At the HSE level, the H-Sn pair (H_i–Sn_Hf) in baddeleyite-type HfO2 (net spin 1 μB at charge 0 and 0 μB at charge -1, in a metastable form at charge 0) (remark: one charge is never the lowest (negative U); it has rearranged away from the named sites; one vibration describes it poorly; the host also self-traps holes; such barriers missed their lab check, and real ones can be far lower) shows a classical capture barrier from the configuration-coordinate curves (hole capture at charge -1) of 0.30 eV and a Marcus capture barrier (hole capture at charge -1) of 0.11 eV. At the HSE level, the H-Si pair (H_i–Si_Al) in corundum (Al2O3) (net spin 1 μB at charge -1 and 0 μB at charge -2, in a metastable form at charge -1) (remark: it has rearranged away from the named sites; such barriers missed their lab check, and real ones can be far lower) shows a classical capture barrier from the configuration-coordinate curves (electron capture at charge -1) of 0.02 eV, a Marcus capture barrier (electron capture at charge -1) of 0.02 eV and a Marcus capture barrier (hole capture at charge -2) of 2.20 eV. According to r²SCAN, Ru replacing Si (Ru_Si) in 4H-SiC (on the hexagonal site of Si, net spin 0 μB at charge 0 and 1 μB at charge -1) (remark: from an extrapolated curve; such barriers missed their lab check, and real ones can be far lower) has a classical capture barrier from the configuration-coordinate curves (electron capture at charge 0) of 0.00 eV. According to HSE, Cd on Si's site in diamond cubic Si in Fd-3m (net spin 1 μB at charge -1 and 0 μB at charge -2) (remark: the carrier changes its orbital on the way; such barriers missed their lab check, and real ones can be far lower) has a classical capture barrier from the configuration-coordinate curves (electron capture at charge -1) of 0.06 eV, a Marcus capture barrier (electron capture at charge -1) of 0.07 eV and a Marcus capture barrier (hole capture at charge -2) of 0.86 eV. At the HSE level, Co replacing Ti (Co_Ti) in anatase (TiO2) (net spin 3 μB at charge 0 and 4 μB at charge -1, in a metastable form at charge 0) (remark: the same atoms are lower as another defect; a lower electronic state was found; such barriers missed their lab check, and real ones can be far lower) shows a classical capture barrier from the configuration-coordinate curves (electron capture at charge 0) of 0.72 eV and a Marcus capture barrier (electron capture at charge 0) of 0.72 eV.